Calculated properties

* gas-phase dissociative ionization e⁻ + TaF5(OMe2) → TaF5 + Me2O⁺ + 2 e⁻: B2GP-PLYP-D3(BJ)//ωB97X-D3(BJ) (remark: not checked against measurements) thermochemical threshold energy at 0 K 11.01 eV
* amorphous mixed oxide of indium, gallium and zinc in the atomic proportions 1:1:2, O atom (bonded to 2 Ga and 2 Zn; 3.57 Å from the defect) at interstitial H (charge +1; as a hydroxyl; nearest metals Zn at 2.3 Å, Zn at 2.6 Å, Zn at 2.6 Å, In at 2.7 Å and In at 2.8 Å): LAK on r2SCAN geometries (remark: such values missed their lab check; a learned potential made the glass) quadrupole coupling C_Q of ¹⁷O 2.74 MHz
* monoclinic HfO₂ (P2₁/c), Hf-site W (W_Hf), charge state +2, free-carrier scattering neglected, defect concentration 1×10²⁰ cm⁻³, lattice parameters a < b < c: PBEsol (partly with r2SCAN force constants) + T-matrix and Boltzmann transport (remark: the same calculation in r2SCAN missed its lab check on dopants that give free carriers; the defect's scattering is probably a little low; the change in the bonds probably reaches beyond the atoms calculated; the host's anharmonic force constants fit less well than usual) lattice thermal conductivity at 300 K (along a) 12.1 W/(m K), lattice thermal conductivity at 300 K (along b) 13.9 W/(m K), lattice thermal conductivity at 300 K (perpendicular to a and b) 10.5 W/(m K)
* TaCl₅/O-terminated TiN(111), the O filling every site of the would-be next N layer, molecularly adsorbed at 1.08 per nm²: r2SCAN+rVV10 (remark: an idealized termination) shortest nonbonded distance from adsorbate Ta to surface O 3.42 Å, largest change in Ta-Cl bond length on adsorption 0.041 Å
* CuO + O⁺ + 2e⁻ channel in the electron ionization of gas-phase CuO₂: ωB97M-V//ωB97X-D3(BJ) (remark: not checked against measurements; unsure, as CCSD(T) disagrees; the double hybrid and the other functionals disagree; a ground state's spin is unsure) thermochemical threshold energy at 0 K 16.32 eV
* bare monoclinic ZrO2(-111), ordered monolayer of the phosphonic acid C18H39O3P (R-PO(OH)2 → RPO3H* + H*, R = octadecyl, H* on a surface anion), 4.51 molecules per nm², 2 per cell: r2SCAN+rVV10 on rev-vdW-DF2 geometries (remark: not checked against measurements; a proton has passed between the heads, so the equation gives their average form) reaction energy per molecule (from the uncoated surface and the gas, negative if favourable) -4.22 eV
* aqueous cleavage of the Ge-O bond of GeF3-OSiH3 (a cluster model of SiGe's oxide) by H2O2 (keeping its O-O bond), 3 additional explicit water molecules, 1 M etchant, associative mechanism: ωB97M-V/C-PCM//B3LYP-D4 (remark: this method missed its lab check) Gibbs energy of the product complex relative to the separated reactants (25 °C) 17.1 kJ/mol
* gaseous AlF3(C2H4), name: (ethylene)trifluoroaluminium: binary-encounter-Bethe (BEB) theory on Hartree-Fock orbitals with an ωB97M-V threshold (remark: not checked against measurements) total electron-impact ionization cross section at 15 eV 0.206 Å², total electron-impact ionization cross section at 20 eV 1.36 Å², total electron-impact ionization cross section at 30 eV 4.40 Å², total electron-impact ionization cross section at 50 eV 7.58 Å², total electron-impact ionization cross section at 70 eV 8.77 Å², total electron-impact ionization cross section at 100 eV 9.17 Å²
* anatase TiO₂ (I4₁/amd), Ti-site Sb (Sb_Ti): r2SCAN with HSE06 band edges + a hydrogenic model with r2SCAN's band mass (remark: the host's gap is unsure; this method missed its lab check) transition level above valence band (+1/0) 3.63 eV, transition level below conduction band (+1/0) 0.00 eV
* the asymmetric 52.2° grain boundary (3 -4 0)/(2 -11 10) (Σ75) in fcc Cu: r2SCAN + Landauer transport (remark: this method missed its lab check; may depend on the cell's size; a form of nearly equal energy has another resistance) specific resistance 0.196 fΩ m², mean electron reflection probability 18.6 %, Landauer conductance per area 0.9505 ×10¹⁵ S/m²
* Ca-Pd-In compound CaPdIn₂ (Cmcm), DFT-r2SCAN optimised structure, a_0 < c_0 < b_0: r2SCAN + Boltzmann transport with a constant relaxation time (remark: this method missed its lab check on Hall coefficients for a constant mean free path; a component's sign depends on the scattering that is assumed) ordinary weak-field Hall coefficient at 295 K (negative if electron-like) (field along a) -0.368 ×10⁻¹⁰ m³/C, ordinary weak-field Hall coefficient at 295 K (negative if electron-like) (field along b) 3.40 ×10⁻¹⁰ m³/C, ordinary weak-field Hall coefficient at 295 K (negative if electron-like) (field along c) 1.36 ×10⁻¹⁰ m³/C, ordinary weak-field Hall coefficient at 295 K (negative if electron-like) (averaged over directions) 1.46 ×10⁻¹⁰ m³/C
* amorphous GaZnO_x (Ga/Zn = 1/5), Zn atom (neighbours O at 1.90, 1.98 and 2.00 Å; nearest metal Ga at 2.68 Å; 1.94 Å from the defect) at an O vacancy (charge +1; the missing O was bonded to 1 Ga and 3 Zn; nearest metals Ga at 1.5 Å, Zn at 1.9 Å, Zn at 2.2 Å, Zn at 2.3 Å and Zn at 3.4 Å): r2SCAN (remark: not checked against measurements; a learned potential made the glass; the isotropic part lacks core polarization; this form is never the stable one in HSE06) isotropic ⁶⁷Zn hyperfine coupling 141 MHz, principal ⁶⁷Zn hyperfine value (smallest in size) 129 MHz, principal ⁶⁷Zn hyperfine value (middle in size) 132 MHz, principal ⁶⁷Zn hyperfine value (largest in size) 162 MHz
* O-site F dopant in amorphous InGaZnO (In/Ga/Zn = 1/3/2), +1 charge state, F as fluoride coordinated to two In atoms at 2.10 and 2.12 Å: r2SCAN (remark: a learned potential made the glass) highest harmonic wavenumber of the defect's atoms, with the host held 453 cm-1, Bader charge of that F -0.78 e
* gaseous HfF2(NMe2)2, name: bis(dimethylamido)difluorohafnium: ωB97M-V//ωB97X-D3(BJ) N 2p share of the orbital emptied by vertical ionization 68 %, H 1s share of the orbital emptied by vertical ionization 18 %, Hf 5d share of the orbital emptied by vertical ionization 7 %, root-mean-square radius of the orbital emptied by vertical ionization 1.5 Å
* the reaction BC* → B* + C* on Ni-terminated δ-Ni2Si(100) (axes b < a < c): harmonic transition-state theory on RPBE//rev-vdW-DF2 log10 of the forward rate constant in s⁻¹ (200 °C) 2.2, log10 of the forward rate constant in s⁻¹ (300 °C) 4.1, log10 of the forward rate constant in s⁻¹ (400 °C) 5.5, log10 of the backward rate constant in s⁻¹ (300 °C, per site at unit coverages) 8.8
* a-Ta₂O₅ with an OH site density of 4.7 sites/nm², reaction [C4H9S]* + MoO2Cl2 → Cl* + [C4H9S]MoO2Cl at a full inhibitor layer of butanethiol (bound by BuSH + OH* → C4H9S* + H2O; 3.1 per nm²), A = 1.27 nm², P = 10 Pa: transition-state theory on HSE06-D3(BJ)//r2SCAN+rVV10 (remark: not checked against measurements; one patch of a glass that a learned potential made; the slab has a lower form; with estimated vibrations) Arrhenius activation energy of desorption of the gaseous product (400 °C) 1.41 eV, log10 of the rate constant of desorption of the gaseous product in s⁻¹ (400 °C) 9.9
* amorphous InGaO_x (In/Ga = 1/5), Ga atom (bonded to 5 O; to 6 O without the defect; 2.33 Å from the defect) at an O vacancy holding one H (charge +1; as H on metal; the missing O was bonded to 1 In and 2 Ga; nearest metals Ga at 1.8 Å, In at 2.2 Å, Ga at 2.3 Å, Ga at 3.4 Å and Ga at 3.7 Å): LAK on r2SCAN geometries (remark: such values missed their lab check; a learned potential made the glass) quadrupole coupling C_Q of ⁷¹Ga 23.7 MHz
* P at the Σ9 (221)[1-10] symmetric tilt grain boundary in fcc Rh, one solute atom per 0.87 nm²: r2SCAN (remark: not checked against measurements; the host has moments that may be an artifact) free-surface segregation energy from a substitutional site in bulk Rh (negative if bound) (solute at its most stable site on either fracture surface) -2.22 eV
* an O vacancy with added 2 H near the interface of amorphous Al2O3 on amorphous InGa3Zn2O8, 0.7 Å into the amorphous Al2O3 from interface 1: r2SCAN (remark: one site in one model; a lower structure may be missing; the passivant doesn't stay bonded at the defect; includes a wider rearrangement of the stack; an unsure charge correction; not checked against measurements) binding energy (positive if bound) relative to 2 separate atoms of interstitial H 4.1 Å into the amorphous Al2O3 (Fermi level at the VBM of amorphous InGa3Zn2O8) 0.40 eV, binding energy (positive if bound) relative to 2 separate atoms of interstitial H 4.1 Å into the amorphous Al2O3 (Fermi level at the CBM of amorphous InGa3Zn2O8) 0.40 eV
* gas-phase reaction cymene → cyclo[C(C(CH3)2)CHCHC(CH3)CHCH] + H, cymene: p-cymene: ωB97M-V//PBE0-D3(BJ) (remark: not checked against measurements) reaction enthalpy at 298 K 361.4 kJ/mol
* cobalt silicide (CoSi) (P2₁3), freestanding 0.44 nm (100) film, slab of 8 atomic layers ending in Co/Si on each side, both truncated 0.87 Å above the next Co/Si plane, 300 K, current flow along the in-plane <100> axis of lower conductance: PBEsol + non-self-consistent spin-orbit coupling on rescaled r2SCAN geometries (remark: not checked against measurements; the relaxation wasn't fully converged; functionals differ widely on its moments) ballistic conductance per width (Fermi level shifted by -0.2 eV) 3.08 G₀/nm, ballistic conductance per width (Fermi level shifted by -0.1 eV) 2.25 G₀/nm, ballistic conductance per width (Fermi level shifted by +0.1 eV) 2.18 G₀/nm, ballistic conductance per width (Fermi level shifted by +0.2 eV) 4.01 G₀/nm
* isolated Al adatom on Al(111) with in-surface Ge at a concentration of 1/4 ML: r2SCAN+rVV10 (remark: the added element's arrangement is assumed) distance to the nearest Al atom (at the easiest hop's saddle) 2.60 Å, height above the clean surface's outermost atom (at the easiest hop's saddle) 1.92 Å, magnitude of its Hirshfeld spin moment (at the easiest hop's saddle) 0.00 μB
* 4H-SiC(0001), with one OH on each top Si atom, F atom (in HF, which has no bond to the surface; bonded to H; accepting an H bond from O, donating an H bond to O) of reacted F2 (split into F (on Si) and HF (with H from the slab, with no bond to the surface)), coverage 1.02 per nm²: PBEsol ΔSCF on r2SCAN+rVV10 geometries (remark: an idealized termination; other products may be lower) core-level F 1s binding energy (from the vacuum level of the adsorbate-free surface, calibrated to one measured line) 690.57 eV
* clean amorphous InGaZnO₄, C atom (bonded to 3 C and Pt) of intact adsorbed Pt(MeCp)Me3, coverage = 0.86/nm2: r2SCAN ΔSCF on r2SCAN+rVV10 geometries (remark: its lab check passed, but had no case like this; one small patch, and a learned potential made the glass) core-level C 1s binding energy (from the vacuum level of the adsorbate-free surface, calibrated to one measured line) 291.06 eV
* free-standing wurtzite (P6_3mc) ZnO(0001) slab with 5 cation layers, bare, faces named by its polarization as cut: r2SCAN+rVV10 (remark: not checked against measurements; the film left that phase as it relaxed, and what it became depends on the search) excess stress per face along the cell's 3.23 Å edge (positive if tensile) -10.58 N/m, excess stress per face perpendicular to the cell's 3.23 Å edge (positive if tensile) -10.58 N/m, magnitude of the shear excess stress per face along the cell's 3.23 Å edge 0.00 N/m
* (Y_Hf, V_O) defect pair at the 180° domain wall parallel to (010) in the polar orthorhombic Pca2₁ phase of HfO₂, wall propagation by O passage through the cation plane, tetragonal mode flipped with zero polar-layer shift (local Pbca stacking), total defect charge +1, sites (0, 0, 0) and (0.25, -0.25, 0.25) of the nonpolar prototype cell, 3-fold O site, areal pair density 1/(53 Å²): r2SCAN on r2SCAN+rVV10 geometries (remark: not checked against measurements; uncorrected for its images' field, which can attract the wall) barrier for the wall to step through the defect (easier direction) 0.982 eV, barrier for the wall to step through the defect (harder direction) 1.073 eV, highest overall climb for the wall to pass the defect (easier direction) 1.043 eV, highest overall climb for the wall to pass the defect (harder direction) 1.073 eV
* gaseous MoMeF3, name: trifluoro(methyl)molybdenum: ωB97M-V//ωB97X-D3(BJ) change in the cation's energy on relaxing from the neutral's geometry -0.44 eV, change in the anion's energy on relaxing from the neutral's geometry -0.97 eV
* an O vacancy near the interface of monoclinic HfO2(001) on amorphous SiO2, 3.4 Å into the monoclinic HfO2 from interface 1, at a site bonded to 3 Hf, Fermi level at the VBM of monoclinic HfO2, against O2 molecules: HISS (remark: one site in one model; not checked against measurements) formation energy (charge 0) 6.85 eV, formation energy (charge -1) 13.02 eV, formation energy (charge -2) 18.95 eV
* amorphous mixed oxide of indium, gallium and zinc in the atomic proportions 2:3:1, Ga atom (bonded to 4 O at 1.80 to 1.89 Å), defect-free, melt-quenched sample 2: r2SCAN (remark: such values missed their lab check; a learned potential made the glass) quadrupole coupling C_Q of ⁷¹Ga -15.2 MHz, field-gradient asymmetry η 0.55
* Al(CH3CH(CH2)CH3)2Cl adsorbed on Al-terminated θ-CuAl2(001): optB88-vdW//rev-vdW-DF2 (remark: the same calculation in rev-vdW-DF2 missed its lab check) adsorption energy (negative if bound) -1.76 eV, formation energy (against Al(s), CH4(g), HCl(g) and H2(g)) 2.02 eV
* aqueous hydrolysis of the Si-N bond of Si(NH₂)₃-N(SiH₃)₂ (Si3N4 cluster model) assisted by ethylenediamine (EDA), 3 additional explicit water molecules, 1 M etchant, associative mechanism: PBE0-D3(BJ)/SMD//B3LYP-D4 (remark: this method missed its lab check; the change with temperature is unreliable; probably overstates the barrier, as another protonated group would leave first; ωB97M-V's Si-N barriers are far below those from measured etch rates) log10 of the Eyring rate per bond in s⁻¹ (80 °C, 1 mol/L of etchant) 0.8
* a-SiO₂ with an OH site density of 4.1 sites/nm², reaction O-H* + SiH(NMe2)3 → O-Si(NMe2)3* + H2 (SiH(NMe2)3 = tris(dimethylamino)silane), A = 1.45 nm² per cell: r2SCAN+rVV10 (remark: this method missed its lab check on barriers; one patch of a glass that a learned potential made; the slab has a lower form) activation barrier (from the adsorbed state) 1.54 eV, transition-state energy (relative to the separated reactants) 0.28 eV